r²SCAN+rVV10 predicts that tetragonal (P42/nmc) HfO2 (clamped to the polar phase's (001) plane at 0% biaxial strain, in its own lowest orientation) has an effective coordination number of Hf of 6.4, a mean bond length of Hf of 2.133 Å, an effective coordination number of O of 3.2 and a mean bond length of O of 2.133 Å.

r²SCAN+rVV10 gives polar Pca2₁ orthorhombic Hf₀.₅Zr₀.₅O₂ ((101) film, +3% biaxial strain, one Hf₁₆Zr₁₆O₆₄ SQS) an effective coordination number of Hf of 6.6, a mean bond length of Hf of 2.145 Å, an effective coordination number of Zr of 6.5, a mean bond length of Zr of 2.154 Å, an effective coordination number of O of 3.3 and a mean bond length of O of 2.151 Å.